Relaxed structures from a DFT study of these cases:
- an Al dangling bond (backed by three N) with Mg in place of the Al near the interface of Si3N4 on the polar faces of Al0.25Ga0.75N
- an Al dangling bond (backed by three N) near the interface of Si3N4 on the polar faces of Al0.25Ga0.75N

They can include metastable forms and reference structures, such as a clean host or a free molecule. Learned potentials proposed many of the starting structures, and made any amorphous part.

A periodic cell (Al19Ga55H20MgN146Si50), relaxed in HSE06:
291
Lattice="11.4786 0 0 -0.4415 11.4701 0 -0.3003 -0.2072 23.7841" pbc="T T T"
H 7.314 10.322 0.02
N 10.199 1.202 0.475
N 0.04 6.633 0.531
N 9.174 4.409 0.676
N 6.994 1.982 0.798
N 3.832 2.716 0.828
N 0.751 3.523 0.834
N 6.089 5.026 0.757
N 2.124 8.904 0.846
N 10.566 9.685 0.831
N 4.305 11.079 0.768
N 8.308 7.375 0.917
N 5.246 8.044 0.912
N 1.637 0.419 0.955
N 3.1 5.808 0.96
N 7.476 10.424 1.009
Ga 8.745 2.499 1.247
Ga 10.143 7.861 1.334
Al 9.256 10.973 1.327
Ga 6.54 0.276 1.421
Ga 3.363 0.896 1.438
Al 0.408 1.681 1.36
Ga 5.689 3.192 1.395
Ga 10.953 4.873 1.394
Ga 7.833 5.575 1.437
Al 4.765 6.27 1.45
Ga 1.789 7.054 1.373
Al 0.842 10.194 1.428
Ga 2.579 4.096 1.458
Ga 6.99 8.634 1.543
Ga 3.903 9.332 1.495
N 9.234 10.944 3.242
N 0.363 1.76 3.276
N 8.798 2.517 3.255
N 10.969 4.848 3.308
N 10.107 7.845 3.292
N 0.866 10.083 3.335
N 6.531 0.208 3.369
N 3.496 0.958 3.385
N 5.666 3.324 3.353
N 2.577 4.057 3.405
N 7.83 5.55 3.361
N 4.831 6.332 3.37
N 1.737 7.118 3.368
N 6.953 8.617 3.45
N 3.902 9.325 3.419
Ga 1.69 0.453 3.929
Ga 7.003 2.016 3.928
Al 3.045 5.833 3.917
Ga 10.552 9.651 3.935
Ga 10.106 1.248 3.953
Ga 3.908 2.758 3.989
Ga 0.807 3.522 3.973
Ga 9.206 4.29 3.95
Al 6.093 5.059 3.972
Ga -0.029 6.611 3.991
Ga 8.335 7.344 3.975
Al 5.221 8.082 4.012
Al 2.144 8.858 3.999
Ga 7.458 10.439 3.97
Ga 4.349 11.147 4.036
N 3.006 5.849 5.843
N 1.698 0.469 5.906
N 10.11 1.234 5.908
N 6.996 1.962 5.899
N 3.903 2.753 5.929
N 0.78 3.544 5.931
N 9.258 4.304 5.899
N 6.114 5.046 5.856
N -0.025 6.564 5.939
N 8.342 7.363 5.909
N 5.2 8.134 5.889
N 2.171 8.858 5.899
N 10.544 9.656 5.884
N 7.431 10.46 5.92
N 4.376 11.134 5.986
Al 6.557 0.218 6.531
Ga 8.769 2.503 6.518
Ga 5.676 3.263 6.532
Ga 2.579 4.058 6.52
Al 10.987 4.808 6.524
Ga 7.88 5.562 6.497
Ga 4.781 6.324 6.511
Al 1.729 7.098 6.489
Ga 10.119 7.878 6.532
Ga 6.984 8.647 6.501
Al 3.903 9.368 6.523
Ga 9.219 10.921 6.547
Ga 3.461 0.969 6.569
Ga 0.394 1.742 6.596
Ga 0.84 10.15 6.555
N 6.551 0.221 8.434
N 10.992 4.806 8.414
N 7.835 5.558 8.431
N 1.735 7.099 8.377
N 6.955 8.628 8.443
N 3.933 9.332 8.412
N 3.439 1.004 8.531
N 8.762 2.508 8.458
N 5.639 3.29 8.489
N 2.628 4.019 8.475
N 4.839 6.322 8.467
N 10.11 7.92 8.47
N 0.858 10.191 8.527
N 9.22 10.916 8.495
N 0.43 1.706 8.592
Ga 9.206 4.316 9.032
Al 6.115 5.039 9.047
Ga -0.033 6.617 9.024
Ga 8.322 7.364 9.016
Al 5.234 8.093 9.025
Ga 10.074 1.233 9.139
Ga 6.985 2.005 9.095
Al 3.905 2.765 9.103
Ga 0.859 3.56 9.142
Ga 3.036 5.825 9.087
Ga 2.167 8.856 9.112
Ga 7.436 10.407 9.082
Ga 4.328 11.134 9.062
Al 1.751 0.438 9.201
Ga 10.569 9.698 9.192
N 6.136 5.008 10.94
N -0.017 6.685 10.946
N 8.35 7.384 10.925
N 5.226 8.087 10.913
N 3.902 2.773 11.006
N 9.198 4.319 10.957
N 2.995 5.87 11.03
N 7.431 10.392 11.042
N 4.303 11.039 11.001
N 1.794 0.377 11.13
N 9.967 1.269 11.075
N 7.018 1.99 11.066
N 0.857 3.652 11.11
N 2.203 8.792 11.077
N 10.569 9.765 11.211
Mg 0.381 1.751 11.473
Ga 10.966 4.913 11.517
Ga 6.491 0.163 11.587
Al 8.765 2.583 11.581
Ga 5.666 3.244 11.629
Ga 7.867 5.625 11.579
Ga 4.801 6.283 11.554
Ga 10.1 7.919 11.605
Ga 6.987 8.59 11.566
Al 3.945 9.262 11.599
Ga 3.533 0.96 11.691
Al 1.68 7.073 11.672
Ga 9.117 11.013 11.743
Ga 2.615 4.1 11.768
Ga 0.971 10.094 11.86
H 3.883 1.173 13.307
N 6.095 -0.016 13.413
N 8.959 2.944 13.389
N 10.792 5.211 13.454
N 8.078 5.77 13.497
N 5.018 6.105 13.454
N 1.39 7.152 13.549
N 9.987 7.82 13.499
N 6.977 8.276 13.456
N 4.056 8.683 13.558
N 5.569 3.149 13.72
N 2.955 4.289 13.652
N 9.009 0.004 13.824
H -0.018 4.537 13.848
N 1.572 9.822 13.825
Si 9.155 4.569 13.927
H 4.264 9.617 13.945
H 6.537 3.386 13.956
Si 8.392 7.411 14.009
Si 5.487 7.613 14.043
Si -0.219 6.846 14.114
Si 4.557 4.653 14.206
Si 2.383 8.34 14.316
Si 5.542 1.327 14.395
H 0.516 2.555 14.425
H 9.294 10.971 14.377
Si 6.94 11.195 14.492
Si 8.806 1.727 14.57
N 0.557 3.389 14.993
N 7.221 1.391 15.127
Si 2.18 3.922 15.113
Si 0.886 10.593 15.11
N 1.482 0.817 15.316
N 10.665 10.632 15.545
N 9.203 4.319 15.595
N 3.349 2.737 15.693
N 8.457 7.857 15.717
N 4.627 0.455 15.753
N 10.095 1.837 15.75
N 5.68 7.653 15.757
N 6.575 10.181 15.791
N 4.689 4.827 15.942
N -0.392 6.794 15.868
Si 10.611 3.459 16.019
N 2.796 8.052 16.012
Si -0.129 0.79 16.146
Si 2.995 1.175 16.118
H 9.045 5.109 16.204
N 1.936 5.259 16.245
Si 7.025 8.591 16.291
Si 9.798 7.583 16.75
Si 4.365 7.93 16.749
Si 4.515 3.334 16.829
N 1.294 10.06 16.756
Si 5.253 10.869 16.77
H 6.384 2.039 16.904
Si 0.483 5.755 17.004
Si 3.432 5.393 17.051
Si -0.361 10.194 17.164
Si 2.508 9.17 17.446
N 4.237 9.575 17.383
N 11.065 4.212 17.461
N 5.666 2.345 17.565
H 6.806 6.053 17.694
N 2.552 1.36 17.761
N 10.306 8.909 17.798
N -0.16 0.311 17.861
N 9.397 6.43 17.943
N 4.045 6.7 17.949
N 6.831 0.122 18.028
N 3.48 4.001 18.048
N 7.075 8.769 18.006
H 2.036 0.61 18.192
N 0.598 6.744 18.44
H 8.721 2.147 18.559
Si 7.925 5.994 18.649
Si 7.354 10.363 18.728
Si 2.659 2.726 18.783
Si 10.055 3.892 18.9
Si 5.887 1.281 19.001
N 9.645 2.211 18.973
N 8.349 4.43 19.196
Si 10.563 6.514 19.229
N 2.098 8.847 19.18
Si 10.352 0.685 19.282
N 8.966 10.672 19.353
Si 10.098 9.297 19.494
Si 6.494 8.126 19.568
Si 4.266 6.279 19.669
N 4.969 -0.069 19.806
N 1.297 3.03 19.824
Si 1.597 7.265 19.785
N 10.927 4.977 19.928
N 3.813 2.286 19.955
N 5.415 4.905 20.02
N 2.557 5.861 20.123
N 7.49 6.86 20.1
N 4.887 7.926 20.117
N 6.389 2.485 20.213
N 9.889 7.773 20.172
N 6.631 9.754 20.169
Si 7.097 4.054 20.29
N 2.13 0.32 20.35
N -0.034 9.89 20.441
Si 1.711 10.063 20.423
Si 1.121 4.658 20.466
Si 3.764 0.73 20.649
Si 4.885 3.365 20.6
Si 4.776 9.741 20.649
Si 1.122 1.6 20.904
N 10.982 0.934 20.998
H -0.39 10.703 20.957
Si 8.684 7.371 21.32
H 0.144 8.22 21.347
N 0.69 7.361 21.395
N 3.132 9.89 21.517
Si 7.254 10.09 21.767
N 8.37 0.274 22.023
N 7.342 4.319 22.029
N 0.767 4.826 22.179
N 9.539 6.027 22.211
N 8.19 8.74 22.174
H 7.566 0.821 22.346
N 4.06 0.94 22.325
N 4.5 3.64 22.257
N 5.523 10.149 22.251
Si 9.807 1.252 22.382
N 1.662 2.295 22.392
N 10.104 3.031 22.382
H 5.458 6.134 22.385
Si -0.173 6.237 22.492
Si 8.953 4.402 22.686
Si 5.756 4.745 22.786
Si 4.046 10.829 22.803
Si 3.416 2.411 22.893
Si 0.364 3.347 22.895
H 1.891 8.688 23.61
H 10.221 9.464 23.593
H 7.955 7.333 23.693
H 4.976 7.891 23.677

A periodic cell (Al19Ga55H20MgN146Si50, charge -1, net moment 1 μB), relaxed in HSE06:
291
Lattice="11.4786 0 0 -0.4415 11.4701 0 -0.3003 -0.2072 23.7841" pbc="T T T"
H 7.31 10.318 0.015
N 10.201 1.202 0.47
N 0.042 6.632 0.529
N 9.175 4.41 0.673
N 6.995 1.981 0.79
N 3.833 2.716 0.826
N 0.753 3.523 0.831
N 6.091 5.027 0.757
N 2.127 8.902 0.84
N 10.568 9.683 0.824
N 4.307 11.077 0.766
N 1.64 0.417 0.946
N 3.104 5.808 0.948
N 8.309 7.375 0.914
N 5.248 8.043 0.909
N 7.477 10.422 1.003
Ga 8.745 2.499 1.245
Ga 10.144 7.86 1.333
Al 9.257 10.972 1.32
Ga 6.542 0.276 1.419
Ga 3.365 0.895 1.436
Al 0.41 1.679 1.355
Ga 5.69 3.191 1.394
Ga 10.954 4.873 1.392
Ga 7.835 5.575 1.438
Ga 1.792 7.052 1.371
Al 0.844 10.192 1.422
Ga 2.582 4.098 1.455
Al 4.766 6.269 1.45
Ga 6.991 8.633 1.542
Ga 3.905 9.331 1.494
N 8.798 2.518 3.247
N 9.235 10.941 3.232
N 0.366 1.759 3.266
N 5.668 3.324 3.349
N 10.97 4.848 3.301
N 10.109 7.843 3.288
N 0.87 10.08 3.325
N 6.533 0.207 3.363
N 3.5 0.957 3.378
N 2.58 4.058 3.399
N 7.83 5.55 3.358
N 4.831 6.331 3.368
N 1.74 7.115 3.363
N 6.954 8.616 3.445
N 3.905 9.324 3.415
Ga 1.693 0.451 3.924
Ga 10.107 1.246 3.945
Ga 7.004 2.015 3.929
Ga 9.209 4.29 3.95
Al 3.047 5.832 3.924
Ga 10.555 9.65 3.932
Ga 3.909 2.759 3.989
Ga 0.809 3.522 3.969
Al 6.094 5.058 3.974
Ga -0.026 6.609 3.992
Ga 8.336 7.344 3.976
Al 5.222 8.081 4.015
Al 2.146 8.856 3.997
Ga 7.46 10.438 3.97
Ga 4.352 11.146 4.037
N 3.007 5.847 5.845
N 1.704 0.467 5.889
N 10.109 1.233 5.89
N 6.995 1.961 5.893
N 3.904 2.755 5.924
N 0.783 3.545 5.918
N 9.261 4.305 5.892
N 6.115 5.046 5.854
N -0.02 6.56 5.934
N 8.341 7.363 5.906
N 5.202 8.133 5.89
N 2.176 8.854 5.893
N 10.546 9.653 5.874
N 7.433 10.459 5.914
N 4.38 11.132 5.982
Al 6.561 0.216 6.537
Ga 8.771 2.503 6.515
Ga 5.677 3.261 6.537
Ga 2.576 4.054 6.53
Al 10.992 4.803 6.529
Ga 7.883 5.561 6.501
Ga 4.782 6.324 6.519
Al 1.731 7.098 6.496
Ga 10.121 7.874 6.531
Ga 6.986 8.65 6.51
Al 3.904 9.367 6.529
Ga 9.223 10.921 6.545
Ga 3.464 0.969 6.568
Ga 0.395 1.74 6.582
Ga 0.843 10.15 6.552
N 6.559 0.219 8.435
N 8.762 2.512 8.443
N 10.998 4.794 8.416
N 7.835 5.559 8.431
N 1.736 7.101 8.381
N 6.958 8.633 8.448
N 3.934 9.333 8.414
N 3.448 1.007 8.52
N 0.434 1.7 8.544
N 5.642 3.291 8.488
N 2.623 4.014 8.48
N 4.838 6.323 8.472
N 10.112 7.906 8.46
N 0.863 10.193 8.509
N 9.229 10.916 8.48
Ga 9.209 4.311 9.035
Ga -0.031 6.605 9.03
Ga 8.325 7.364 9.02
Al 5.236 8.097 9.035
Ga 10.092 1.239 9.136
Ga 6.994 2.004 9.101
Al 3.907 2.766 9.105
Al 6.116 5.04 9.052
Ga 3.03 5.82 9.096
Ga 2.163 8.864 9.127
Ga 7.456 10.415 9.102
Ga 4.333 11.137 9.068
Al 1.746 0.45 9.192
Ga 0.852 3.521 9.171
Ga 10.575 9.692 9.182
N 6.135 5.014 10.941
N -0.015 6.665 10.95
N 8.349 7.384 10.927
N 5.229 8.092 10.92
N 9.965 1.29 11.035
N 3.91 2.778 11.006
N 9.194 4.323 10.958
N 2.989 5.863 11.038
N 4.321 11.041 11.004
N 1.82 0.381 11.083
N 7.018 1.994 11.068
N 0.846 3.598 11.126
N 2.197 8.801 11.088
N 7.468 10.403 11.059
N 10.58 9.74 11.172
Ga 10.976 4.885 11.521
Ga 6.513 0.16 11.597
Al 8.772 2.58 11.578
Ga 5.67 3.248 11.633
Ga 7.868 5.626 11.58
Ga 4.796 6.284 11.557
Ga 10.107 7.915 11.596
Ga 6.998 8.606 11.572
Al 3.941 9.267 11.604
Ga 3.534 0.962 11.672
Mg 0.366 1.672 11.735
Al 1.677 7.079 11.675
Ga 2.597 4.081 11.773
Ga 9.192 11.042 11.777
Ga 0.947 10.138 11.878
H 3.925 1.192 13.316
N 6.084 -0.028 13.418
N 8.934 2.946 13.395
N 10.787 5.207 13.458
N 8.074 5.773 13.499
N 5.009 6.103 13.458
N 9.987 7.818 13.496
N 6.975 8.273 13.461
N 1.39 7.15 13.555
N 4.058 8.678 13.565
N 5.562 3.158 13.716
N 2.945 4.28 13.66
N 1.592 9.821 13.838
N 8.977 0.016 13.858
H -0.024 4.537 13.861
Si 9.146 4.567 13.928
H 4.265 9.614 13.948
H 6.529 3.387 13.96
Si 8.393 7.413 14.006
Si 5.486 7.61 14.045
Si -0.221 6.842 14.111
Si 4.548 4.65 14.206
H 0.452 2.603 14.349
Si 2.383 8.339 14.321
Si 5.506 1.322 14.379
H 9.283 10.988 14.379
Si 6.92 11.205 14.51
Si 8.79 1.725 14.576
N 0.543 3.377 15.008
N 7.19 1.403 15.132
Si 2.168 3.901 15.116
Si 0.874 10.604 15.096
N 1.488 0.813 15.361
N 10.656 10.635 15.549
N 9.196 4.327 15.599
N 3.35 2.728 15.703
N 8.457 7.861 15.718
N 4.616 0.444 15.764
N 10.066 1.84 15.781
N 5.679 7.646 15.762
N 6.559 10.177 15.801
N 4.686 4.824 15.944
N -0.394 6.793 15.87
Si 10.597 3.456 16.024
N 2.797 8.037 16.02
Si -0.135 0.798 16.131
Si 2.994 1.166 16.139
H 9.047 5.123 16.201
N 1.932 5.244 16.254
Si 7.021 8.591 16.288
Si 9.799 7.588 16.748
Si 4.516 3.331 16.83
Si 4.364 7.925 16.753
N 1.285 10.045 16.752
Si 5.24 10.863 16.772
H 6.369 2.022 16.89
Si 0.479 5.75 17.002
Si 3.429 5.387 17.05
Si -0.363 10.2 17.161
Si 2.499 9.163 17.44
N 4.232 9.567 17.394
N 11.054 4.213 17.466
N 5.667 2.341 17.567
H 6.801 6.056 17.698
N 2.563 1.355 17.786
N 10.304 8.912 17.8
N -0.161 0.315 17.864
N 9.393 6.437 17.944
N 6.832 0.118 18.032
N 4.045 6.692 17.954
N 7.076 8.765 18.008
N 3.486 3.999 18.056
H 1.997 0.625 18.188
N 0.597 6.74 18.441
H 8.745 2.142 18.505
Si 7.923 5.997 18.648
Si 7.355 10.359 18.727
Si 2.659 2.729 18.79
Si 10.052 3.892 18.903
Si 5.897 1.279 18.998
N 9.636 2.21 18.986
N 8.346 4.433 19.195
Si 10.56 6.515 19.226
N 2.096 8.844 19.184
Si 10.351 0.685 19.277
N 8.964 10.671 19.359
Si 10.1 9.298 19.491
Si 6.492 8.124 19.567
Si 4.263 6.277 19.668
N 4.97 -0.062 19.809
N 1.287 3.031 19.823
Si 1.595 7.264 19.784
N 10.92 4.979 19.932
N 3.795 2.298 19.982
N 5.415 4.907 20.026
N 2.554 5.859 20.127
N 7.489 6.861 20.102
N 4.886 7.924 20.12
N 6.384 2.487 20.213
N 9.89 7.774 20.173
N 6.628 9.754 20.168
Si 7.095 4.055 20.288
N 2.129 0.318 20.36
N -0.035 9.889 20.446
Si 1.71 10.061 20.422
Si 1.115 4.659 20.464
Si 4.883 3.367 20.604
Si 4.776 9.743 20.647
Si 3.762 0.734 20.65
Si 1.121 1.601 20.903
N 10.981 0.935 20.999
H -0.391 10.704 20.958
Si 8.684 7.373 21.319
H 0.145 8.221 21.348
N 0.69 7.361 21.398
N 3.134 9.888 21.517
Si 7.254 10.091 21.764
N 8.369 0.274 22.023
N 7.343 4.319 22.028
N 0.765 4.827 22.178
N 9.538 6.029 22.212
N 8.19 8.741 22.173
N 4.061 0.94 22.328
N 4.504 3.641 22.263
N 5.525 10.149 22.251
H 7.567 0.819 22.356
Si 9.808 1.253 22.378
N 1.663 2.298 22.391
N 10.104 3.032 22.381
H 5.463 6.136 22.387
Si -0.173 6.238 22.491
Si 8.953 4.403 22.685
Si 5.76 4.746 22.787
Si 4.047 10.828 22.801
Si 3.417 2.412 22.891
Si 0.364 3.348 22.893
H 1.896 8.684 23.605
H 10.222 9.46 23.586
H 7.956 7.333 23.69
H 4.977 7.888 23.674

A periodic cell (Al19Ga55H20MgN146Si50, charge -2), relaxed in HSE06:
291
Lattice="11.4786 0 0 -0.4415 11.4701 0 -0.3003 -0.2072 23.7841" pbc="T T T"
H 7.333 10.306 0.006
N 10.203 1.2 0.466
N 0.041 6.631 0.527
N 9.172 4.407 0.668
N 6.997 1.979 0.777
N 3.833 2.715 0.822
N 0.753 3.523 0.828
N 6.092 5.024 0.752
N 2.134 8.897 0.828
N 10.573 9.68 0.813
N 4.308 11.076 0.761
N 1.645 0.414 0.935
N 3.109 5.804 0.933
N 8.312 7.371 0.908
N 5.251 8.039 0.898
N 7.483 10.419 0.995
Ga 8.746 2.497 1.244
Al 0.416 1.677 1.348
Ga 10.147 7.857 1.33
Al 9.264 10.968 1.315
Ga 6.546 0.272 1.408
Ga 3.369 0.893 1.432
Ga 5.693 3.187 1.389
Ga 10.953 4.871 1.388
Ga 7.836 5.573 1.434
Al 4.768 6.266 1.446
Ga 1.798 7.048 1.363
Al 0.852 10.189 1.412
Ga 2.585 4.098 1.452
Ga 6.994 8.63 1.533
Ga 3.911 9.328 1.487
N 8.805 2.513 3.238
N 9.246 10.936 3.22
N 6.543 0.202 3.348
N 0.377 1.755 3.254
N 5.676 3.32 3.341
N 10.978 4.842 3.292
N 7.836 5.544 3.349
N 10.117 7.836 3.279
N 0.883 10.073 3.311
N 3.513 0.954 3.369
N 2.59 4.056 3.392
N 4.839 6.327 3.361
N 1.752 7.108 3.35
N 6.961 8.612 3.433
N 3.918 9.319 3.404
Ga 1.706 0.447 3.916
Ga 10.118 1.242 3.937
Ga 7.01 2.008 3.926
Ga 9.217 4.287 3.946
Al 3.057 5.827 3.927
Ga 10.567 9.644 3.923
Ga 3.919 2.755 3.989
Ga 0.819 3.517 3.966
Al 6.102 5.053 3.973
Ga -0.013 6.6 3.984
Ga 8.34 7.339 3.97
Al 5.234 8.077 4.014
Al 2.161 8.849 3.988
Ga 7.469 10.433 3.963
Ga 4.366 11.141 4.035
N 6.129 5.039 5.85
N 3.024 5.839 5.842
N 1.726 0.463 5.869
N 10.124 1.229 5.873
N 7.006 1.952 5.882
N 3.919 2.751 5.92
N 0.798 3.539 5.908
N 9.275 4.302 5.88
N 0.001 6.544 5.918
N 8.347 7.355 5.889
N 5.22 8.128 5.885
N 2.2 8.842 5.876
N 10.565 9.641 5.856
N 7.447 10.452 5.897
N 4.401 11.124 5.975
Al 6.584 0.207 6.545
Ga 8.782 2.499 6.506
Ga 5.694 3.254 6.542
Ga 2.589 4.047 6.535
Al 11.006 4.792 6.53
Ga 7.897 5.554 6.504
Ga 4.8 6.321 6.524
Al 1.748 7.092 6.495
Ga 10.134 7.853 6.505
Ga 7.005 8.65 6.52
Al 3.923 9.361 6.533
Ga 0.871 10.143 6.528
Ga 9.237 10.913 6.532
Ga 3.485 0.961 6.568
Ga 0.414 1.731 6.573
N 6.596 0.21 8.437
N 8.77 2.51 8.418
N 11.015 4.772 8.414
N 7.852 5.547 8.428
N 1.754 7.096 8.376
N 10.125 7.862 8.413
N 3.961 9.329 8.414
N 9.261 10.903 8.447
N 3.483 1.001 8.512
N 0.464 1.688 8.521
N 5.66 3.286 8.488
N 2.637 4.008 8.482
N 4.857 6.323 8.471
N 6.986 8.637 8.45
N 0.91 10.189 8.462
Ga 9.222 4.293 9.047
Ga -0.015 6.588 9.028
Ga 8.343 7.357 9.019
Al 5.266 8.1 9.046
Ga 10.106 1.229 9.117
Ga 7.019 1.994 9.114
Al 3.928 2.761 9.104
Al 6.134 5.036 9.055
Ga 3.047 5.819 9.098
Ga 2.184 8.864 9.136
Ga 10.614 9.652 9.107
Ga 4.376 11.131 9.079
Al 1.775 0.437 9.172
Ga 0.865 3.498 9.179
Ga 7.513 10.42 9.16
N 6.146 5.016 10.94
N 0.011 6.62 10.945
N 8.362 7.375 10.923
N 5.26 8.097 10.928
N 9.984 1.325 10.976
N 3.927 2.776 11.003
N 9.2 4.314 10.972
N 3.007 5.859 11.037
N 10.686 9.621 11.006
N 4.376 11.042 11.015
N 1.865 0.376 11.057
N 7.032 1.996 11.077
N 0.864 3.565 11.142
N 2.229 8.801 11.092
N 7.562 10.42 11.101
Ga 10.988 4.858 11.525
Ga 6.598 0.145 11.64
Ga 3.573 0.95 11.641
Al 8.793 2.555 11.599
Ga 5.687 3.25 11.632
Ga 7.88 5.628 11.581
Ga 4.816 6.294 11.554
Ga 10.131 7.899 11.565
Ga 7.045 8.645 11.58
Al 3.964 9.271 11.604
Mg 0.371 1.619 11.698
Al 1.691 7.082 11.67
Ga 2.611 4.078 11.765
Ga 0.912 10.145 11.873
Ga 9.561 11.067 11.936
H 3.909 1.224 13.331
N 6.051 0.011 13.447
N 8.914 2.942 13.432
N 10.785 5.204 13.462
N 8.071 5.78 13.505
N 4.994 6.116 13.461
N 9.988 7.816 13.478
N 6.969 8.271 13.467
N 1.391 7.155 13.554
N 4.058 8.689 13.575
N 5.529 3.188 13.695
N 2.928 4.284 13.659
H -0.032 4.533 13.87
Si 9.137 4.57 13.932
N 1.589 9.828 13.854
H 6.494 3.394 13.965
Si 8.393 7.425 13.998
Si 5.482 7.619 14.045
H 4.266 9.627 13.952
N 8.867 0.102 14.082
Si -0.225 6.847 14.101
Si 4.532 4.662 14.196
Si 2.378 8.352 14.321
Si 5.42 1.352 14.376
H 0.447 2.568 14.413
H 9.209 11.023 14.439
Si 6.841 11.275 14.598
Si 8.709 1.76 14.667
N 0.526 3.38 15.015
Si 2.153 3.905 15.113
Si 0.823 10.612 15.08
N 7.065 1.486 15.203
N 1.428 0.827 15.358
N 9.19 4.353 15.609
N 10.622 10.629 15.587
N 3.322 2.717 15.703
N 8.448 7.888 15.717
N 4.546 0.426 15.783
N 5.665 7.642 15.771
N 6.477 10.179 15.826
N 10.027 1.873 15.852
N 4.662 4.816 15.943
N -0.404 6.809 15.87
Si 10.585 3.475 16.04
N 2.782 8.041 16.027
Si 2.94 1.159 16.145
Si -0.191 0.796 16.153
H 9.044 5.158 16.2
N 1.915 5.249 16.251
Si 6.999 8.605 16.284
Si 9.787 7.607 16.746
Si 4.488 3.322 16.828
Si 4.347 7.925 16.759
N 1.278 10.07 16.756
Si 5.178 10.861 16.79
H 6.317 2.009 16.871
Si 3.413 5.387 17.047
Si 0.466 5.765 17.001
Si -0.363 10.205 17.182
Si 2.477 9.165 17.439
N 4.205 9.555 17.429
N 11.046 4.233 17.478
N 5.632 2.332 17.573
H 6.785 6.06 17.699
N 2.513 1.366 17.793
N 10.306 8.914 17.819
N -0.175 0.316 17.892
N 9.378 6.451 17.944
N 6.811 0.117 18.04
N 4.029 6.688 17.956
N 7.068 8.765 18.01
N 3.46 4.001 18.056
H 1.929 0.648 18.19
N 0.585 6.743 18.448
H 8.753 2.148 18.483
Si 7.911 6.005 18.645
Si 7.337 10.361 18.726
Si 2.63 2.736 18.792
Si 10.042 3.899 18.909
Si 5.885 1.281 18.994
N 9.622 2.217 19.006
N 8.332 4.439 19.192
Si 10.545 6.524 19.224
N 2.071 8.847 19.191
Si 10.333 0.688 19.291
N 8.944 10.673 19.373
Si 10.085 9.303 19.502
Si 6.478 8.126 19.564
Si 4.247 6.279 19.666
N 4.95 -0.055 19.81
N 1.259 3.037 19.828
Si 1.58 7.268 19.788
N 10.901 4.991 19.941
N 3.762 2.31 19.993
N 5.4 4.91 20.026
N 2.539 5.862 20.133
N 7.475 6.863 20.104
N 4.871 7.924 20.121
N 6.363 2.491 20.211
N 9.877 7.777 20.181
N 6.609 9.755 20.167
Si 7.08 4.057 20.282
N 2.112 0.319 20.367
Si 1.693 10.063 20.428
Si 1.097 4.665 20.465
N -0.053 9.891 20.466
Si 3.744 0.742 20.648
Si 4.866 3.372 20.6
Si 4.76 9.746 20.643
Si 1.106 1.604 20.906
N 10.968 0.935 21.009
H -0.405 10.707 20.977
Si 8.668 7.375 21.319
N 0.678 7.365 21.406
H 0.134 8.225 21.356
N 3.119 9.887 21.52
Si 7.238 10.094 21.759
N 8.356 0.277 22.028
N 7.336 4.318 22.023
N 0.753 4.831 22.18
N 9.525 6.032 22.217
N 8.173 8.744 22.172
N 5.511 10.152 22.247
N 4.05 0.941 22.326
N 4.496 3.644 22.262
H 7.557 0.818 22.375
Si 9.798 1.253 22.381
N 1.654 2.301 22.391
N 10.097 3.034 22.38
H 5.458 6.136 22.385
Si -0.185 6.24 22.492
Si 8.946 4.404 22.681
Si 5.754 4.745 22.783
Si 4.036 10.83 22.797
Si 3.41 2.414 22.888
Si 0.357 3.351 22.892
H 1.904 8.679 23.593
H 10.228 9.456 23.576
H 7.96 7.327 23.684
H 4.98 7.883 23.663
